Calculated properties

InP [F4̄3m], interstitial lithium at a coherent (111) twin boundary, rotational twin, defect charge q = +1
functional: HSE06 on r2SCAN geometries (VASP)
remark: not checked against measurements; uncertain by about 0.005 eV from the potential step across the fault
minimum segregation energy over sites in the planar fault, for the side of the polar fault on which the defect has the lower energy, negative if bound to the fault: 0.007 eV
dopant segregation energy at the most favorable site near the fault, taken from the side of the polar fault with the lower dopant energy, negative values meaning segregation is favored: -0.004 eV

Ti [P6₃/mmc], Ti-site Ge at the energy barrier top for 1/3[1̄21̄0] shear on (101̄0)
functional: PBEsol on r2SCAN geometries
remark: not checked against measurements
segregation energy at the site closest to the fault plane (negative = bound): 0.420 eV
segregation energy at the lowest-energy site near the fault (negative = bound): -0.151 eV

AlN [F-43m], interstitial Na at the intrinsic stacking fault on (111), charge +1
functional: PBEsol on rescaled r2SCAN geometries (VASP)
remark: not checked against measurements; uncertain by about 0.02 eV from the potential step across the fault
minimum segregation energy over sites in the planar fault, for the side of the polar fault on which the defect has the lower energy, negative if bound to the fault: -1.003 eV

single Ni dopant replacing a host atom 1.4 Å under the Mo(100) surface
functional: r2SCAN+rVV10 on rescaled rev-vdW-DF2 geometries
remark: the same calculation in rev-vdW-DF2 missed its lab check on pure metals; reference state: run without spin, though it may be magnetic
ΔE_seg (this site minus the equivalent site at 4.6 Å depth): -0.39 eV

RuAl [Pm-3m], W on Ru's site at the top of the slip by [001] on (110)
functional: RPBE on r2SCAN geometries
remark: not checked against measurements; the straight path's top, though a path that relaxes sideways is lower
fault segregation energy on the r2SCAN ground-state site near the fault, not the most stable site in this method, negative means binding: -0.074 eV

Ta on one Ti site 0.2 Å below the TiN(100) surface
functional: RPBE on rescaled rev-vdW-DF2 geometries
remark: the same calculation in rev-vdW-DF2 missed its lab check on pure metals; reference state: run without spin, though it may be magnetic
ΔE_seg (this site minus the equivalent site at 4.2 Å depth): -0.26 eV

Ag [Fm-3m], Te on Ag's site at the coherent twin boundary on (111)
functional: RPBE on rescaled r2SCAN geometries (VASP)
remark: not checked against measurements
segregation energy at the site closest to the fault plane (negative = bound): -0.019 eV

Sb substituting for one Ti atom 1.3 Å beneath the Si-terminated (021) surface of C49-TiSi₂, cell axes a < c < b, Sb moves off the lattice site on relaxation
functional: BEEF-vdW on rescaled rev-vdW-DF2 geometries
remark: the same calculation in rev-vdW-DF2 missed its lab check on pure metals; the real surface would probably be partly covered by its own adatoms; reference state: metastable, as a structure with a displaced host atom lies over 1 eV lower
ΔE_seg (this site minus the equivalent site at 4.5 Å depth): -3.41 eV

single Ta_N substitution 0.8 Å below the N-terminated (101̄1) surface of ε-TaN, relaxed Ta position: off-site
functional: rev-vdW-DF2
remark: this method missed its lab check on pure metals; reference state: metastable, as a structure with a displaced host atom lies over 1 eV lower
ΔE_seg (this site minus the equivalent site at 4.8 Å depth): -7.06 eV

AlSb [F-43m], N on Sb's site at the intrinsic stacking fault on (111), charge 0
functional: PBEsol on rescaled r2SCAN geometries (VASP)
remark: not checked against measurements
segregation energy at the site closest to the fault plane (negative = bound): -0.005 eV
fault segregation energy on the r2SCAN ground-state site near the fault, not the most stable site in this method, negative means binding: 0.008 eV

BP [F4̄3m], nitrogen on a phosphorus site at a coherent twin boundary (CTB) on (111), rotational twin, defect charge q = 0
functional: HSE06 on r2SCAN geometries (VASP)
remark: not checked against measurements
segregation energy at the site closest to the fault plane (negative = bound): 0.092 eV
segregation energy at the lowest-energy site near the fault (negative = bound): 0.002 eV

Os [P6₃/mmc], interstitial fluorine atom at an I₂-type stacking fault on (0001)
functional: r2SCAN
remark: not checked against measurements
minimum segregation energy over the fault sites (E_seg < 0 when bound): -2.376 eV

SiC [P6₃mc], H interstitial at SF(4,1) on (0001), 4H polytype, Zhdanov stacking sequence running towards the silicon face, in the +1 charge state
functional: HSE06 on r2SCAN geometries (VASP)
remark: not checked against measurements; uncertain by about 0.005 eV from the potential step across the fault
fault segregation energy, minimum-energy site near the middle of the polar fault, negative for attraction, relative to the guest's lower-energy side: 0.004 eV

C [Fd3̄m], aluminum replacing carbon at the intrinsic stacking fault on the (111) plane, q = 0, impurity together with the carrier it contributes, as at high dopant concentration
functional: r2SCAN (VASP)
remark: not checked against measurements
segregation energy at the site closest to the fault plane (negative = bound): -0.682 eV

Zr [P6₃/mmc], Co_Zr at the (0001) I2 stacking fault
functional: r2SCAN
remark: not checked against measurements; a lower structure may be missing
segregation energy at the site closest to the fault plane (negative = bound): -0.065 eV
segregation energy at the lowest-energy site near the fault (negative = bound): -0.150 eV

AlIr [Pm3̄m], V substituting for Ir at the (110) antiphase boundary, R = 1/2[11̄1], after in-plane sliding away from the ideal structure
functional: PBEsol on r2SCAN geometries
remark: not checked against measurements
segregation energy at the site closest to the fault plane (negative = bound): 0.051 eV

one niobium atom incorporated on the cobalt sublattice of CoSi₂ at 1.9 Å below the Co/Si-terminated (110) face, relaxed Nb position: off-site
functional: rev-vdW-DF2
remark: this method missed its lab check on pure metals; reference state: metastable, as the impurity lies lower away from the site
ΔE_seg (this site minus the equivalent site at 3.8 Å depth): -0.73 eV

In in place of one Si atom in the top plane of the Si/Ti-terminated Ti5Si3(0001) surface, In relaxes off the site
functional: rev-vdW-DF2
remark: this method missed its lab check on pure metals; reference state: run without spin, though it may be magnetic
ΔE_seg (this site minus the equivalent site at 5.1 Å depth): -1.16 eV

Al [Fm-3m], interstitial He at the coherent twin boundary on (111)
functional: r2SCAN (VASP)
remark: not checked against measurements
minimum segregation energy over the fault sites (E_seg < 0 when bound): -0.240 eV

ScAl₃ [Pm3̄m], tungsten on an aluminum site at a coherent twin boundary (CTB) on (111), twin and matrix are mirror images
functional: r2SCAN (VASP)
remark: not checked against measurements
segregation energy at the site closest to the fault plane (negative = bound): -0.083 eV
change in the fault energy per 1% of sites (of the Al sites, estimated for a dilute random solution): -3.8 mJ/m²

B substituting for one Ni atom at a depth of 1.4 Å in Al-terminated NiAl(100), relaxed B position: off-site
functional: r2SCAN+rVV10 on rescaled rev-vdW-DF2 geometries
remark: the same calculation in rev-vdW-DF2 missed its lab check on pure metals
ΔE_seg (this site minus the equivalent site at 4.3 Å depth): -1.83 eV

CdSe [P6₃mc], I_Se at the (0001) I2 stacking fault, defect charge of +1
functional: PBEsol on rescaled r2SCAN geometries (VASP)
remark: not checked against measurements; uncertain by about 0.01 eV from the potential step across the fault
dopant segregation energy at the site closest to the fault plane, taken from the side of the polar fault with the lower dopant energy, negative values meaning segregation is favored: 0.019 eV
dopant segregation energy at the most favorable site near the fault, taken from the side of the polar fault with the lower dopant energy, negative values meaning segregation is favored: 0.004 eV

Au [Fm-3m], Sc on Au's site at the coherent twin boundary on (111)
functional: r2SCAN (VASP)
remark: not checked against measurements
segregation energy at the site closest to the fault plane (negative = bound): 0.026 eV
segregation energy at the lowest-energy site near the fault (negative = bound): -0.009 eV